{"compound": "(2×1) Si(100) with one hydrogen atom chemisorbed on each atom of the surface dimers", "system": "etch step (*Si)2(*SiH)Si(OH) + H2O(g) → (*Si)(*SiH)Si(OH)2 + *SiH (H2O breaking the Si-Si back bond), in-plane cell area of 1.18 nm²", "method": "HSE06-D3(BJ)//r²SCAN+rVV10 with a ωB97M-V cluster correction", "remark": "not checked against measurements", "energy change on adsorption of the intact reactant (negative if bound) [eV]": -0.45, "reaction energy ΔEr (product relative to isolated reactants) [eV]": -0.39}
{"compound": "amorphous SiO2 with 4.1 Si-CH3 per nm²", "system": "etch step (*O)3Si(CH3) + HCl(g) → (*O)2SiCl(CH3) + *OH (HCl breaking the Si-O back bond), at the Si that starts bonded to O at 1.62, O at 1.64, O at 1.67 and C at 1.85 Å, whose 1.62 Å bond breaks, 1.45 nm² cell", "method": "r²SCAN+rVV10", "remark": "not checked against measurements; one patch of a glass that a learned potential made; one site of one small amorphous model", "energy change on adsorption of the intact reactant (negative if bound) [eV]": -0.32, "reaction energy ΔE at the best site identified (product minus isolated reactants) [eV]": -1.59}